Q: What does MS-B86bl give for Zn substituting for B (site 1 of 2) in SnB4O7 [Pmn21] (1 in 16)?
A: The net spin moment of the cell is 0.998 μB and the largest spin moment on one atom is 0.421 μB.

Q: What does BEEF-vdW give for a neutral germanium vacancy in chromium ruthenium iron germanide CrRuFeGe [R3m, no. 160] (32-atom cell) (remark: doubtful)?
A: The net spin moment of the cell is 0.284 μB and the largest spin moment on one atom is 2.066 μB.

Q: What does HSEsol give for bismuth on the hafnium site in hafnium vanadium sulfide HfVS₄ [P-3m1, no. 164] (1 in 6)?
A: The net spin moment of the cell is 6.611 μB and the largest spin moment on one atom is 1.160 μB.

Q: What does r²SCAN give for palladium on the tantalum site in Ta₂O₅ (tantala) [Cmmm, no. 65] (25% Pd)?
A: The net spin moment of the cell is 1 μB and the largest spin moment on one atom is 0.287 μB.

Task: estimate the MS1 result for Te substituting for P in a sheet of RhPCl2 (1 in 9).
Answer: net spin moment of the cell 1 μB and largest spin moment on one atom 0.268 μB

Task: estimate the HSE06 result for a neutral hafnium vacancy in Sn₂HfSiO₆ [R3, no. 146] (40-atom cell) (remark: doubtful).
Answer: net spin moment of the cell 2 μB and largest spin moment on one atom 0.269 μB

Q: What does SOGGA give for Ga substituting for Zn in Ca5ZnO6 [C2/m] (1 in 4)?
A: The net spin moment of the cell is 1 μB and the largest spin moment on one atom is 0.358 μB.

Q: What does GAM give for magnesium on the titanium site in antiferrodistortive STO (1 in 8) (remark: doubtful)?
A: The net spin moment of the cell is 0.303 μB and the largest spin moment on one atom is 0.036 μB.

Task: estimate the TASK result for a neutral calcium vacancy in CaTiF₆ (calcium hexafluorotitanate) [R-3, no. 148] (32-atom cell).
Answer: net spin moment of the cell 2 μB and largest spin moment on one atom 0.210 μB

Task: estimate the mTASK result for Pb substituting for Al in zinc-blende AlAs [F-43m] (1 in 27) (remark: doubtful: the moment doesn't fit the electron count, so bands are partly filled on this k-mesh).
Answer: net spin moment of the cell 0.716 μB and largest spin moment on one atom 0.085 μB

Task: estimate the r²SCAN+rVV10 result for iodine on the sulfur site (site 2 of 3) in enargite-type copper thiophosphate (3.12% I).
Answer: net spin moment of the cell 1 μB and largest spin moment on one atom 0.209 μB

Task: estimate the PBEsol result for a neutral hydrogen vacancy in sodium magnesium iridium hydride NaMgIrH₆ [F-43m, no. 216] (36-atom cell).
Answer: net spin moment of the cell 1 μB and largest spin moment on one atom 0.320 μB

Q: What does PBEsol give for gadolinium on the calcium site in Ca₂SnO₄ (calcium orthostannate) [Pbam, no. 55] (1 in 8) (remark: doubtful)?
A: The net spin moment of the cell is 6.958 μB and the largest spin moment on one atom is 6.826 μB.

Task: estimate the PBEsol result for Li substituting for Cu in a sheet of CuGeO3 (1 in 6).
Answer: net spin moment of the cell 4 μB and largest spin moment on one atom 0.570 μB

Task: estimate the r²SCAN+rVV10 result for manganese on the vanadium site in tetragonal scheelite BVO [I4₁/a, no. 88] (1 in 4).
Answer: net spin moment of the cell 2 μB and largest spin moment on one atom 1.565 μB

Task: estimate the PBEsol+D3(BJ) result for aluminum on the copper site in CuBC₄N₄ (copper(I) tetracyanoborate) [P-43m, no. 215] (1 in 4).
Answer: net spin moment of the cell 1.999 μB and largest spin moment on one atom 0.137 μB